Task: estimate the r2SCAN with HSE06 band edges result for Pt on Li's site in ferroelectric LiTaO3 [R3c] (remark: a further charge may be stable; the carriers may be the host's own; a charge may not be stable).
Answer: maximum stable charge state, q_max 6 e

Q: What does r2SCAN with HSE06 band edges give for an Ag atom occupying a Te lattice site (AgTe) in paratellurite (tellurium(IV) oxide)?
A: The maximum stable charge state, q_max is 1 e and the lowest stable net charge is -3 e.

Q: What does DD-RSH-CAM give for a Na atom occupying an Y lattice site (NaY) in YAG (yttrium aluminum garnet) (remark: a further charge may be stable)?
A: The maximum stable charge state, q_max is 2 e.

Q: What does r2SCAN with HSE06 band edges give for Ba on Li's site in ferroelectric LiNbO3 [R3c] (remark: a further charge may be stable; this method missed its lab check)?
A: The maximum stable charge state, q_max is 1 e and the lowest stable net charge is 0.00 e.

Q: What does r2SCAN+rVV10 with HSE06 band edges give for Fe on Cd's site in Mg3CdTe4 [P-43m] (an ordered alloy) (remark: this method missed its lab check)?
A: The maximum stable charge state, q_max is 1 e and the lowest stable net charge is -1 e.

Q: What does DD-RSH-CAM give for B in an interstitial position (Bᵢ) in Al1 In1 P2 [No. 115] (remark: a lower state may be missing; a further charge may be stable; this method missed its lab check)?
A: The maximum stable charge state, q_max is 3 e.

Task: estimate the HSE06 hybrid DFT result for Ag in an interstitial position (Agᵢ) in Al8 As7 Sb1 [No. 216] (ordered alloy) (remark: a lower state may be missing; this method missed its lab check).
Answer: maximum stable charge state, q_max 1 e and lowest stable net charge 0.00 e

Q: What does HSE06 hybrid DFT give for Cu in an interstitial position (Cuᵢ) in Al3 As4 In1 [No. 215] (ordered alloy) (remark: a lower state may be missing; this method missed its lab check)?
A: The maximum stable charge state, q_max is 1 e.

Q: What does HSE06 hybrid DFT give for Si in an interstitial position (Siᵢ) in Al3 Ga1 P4 [No. 215] (ordered alloy) (remark: a lower state may be missing; the guest may have taken a host atom's site; this method missed its lab check)?
A: The maximum stable charge state, q_max is 4 e.

Task: estimate the r2SCAN with HSE06 band edges result for an In atom occupying a Hf lattice site (InHf) in HfZrO₄ (hafnium zirconate) [No. 65] (remark: this method missed its lab check).
Answer: maximum stable charge state, q_max 1 e

Task: estimate the r2SCAN with HSE06 band edges result for K on Al's site in GaAl7N8 [Cm] (an ordered alloy, on the 2a site with 4 N neighbours at a mean 1.90 Å) (remark: a lower state may be missing; a further charge may be stable).
Answer: maximum stable charge state, q_max 0.00 e and lowest stable net charge -2 e

Task: estimate the HSE06 hybrid DFT result for a Gd atom occupying a Zr lattice site (GdZr) in t-zirconium oxide (remark: not checked against measurements).
Answer: maximum stable charge state, q_max 1 e and lowest stable net charge -1 e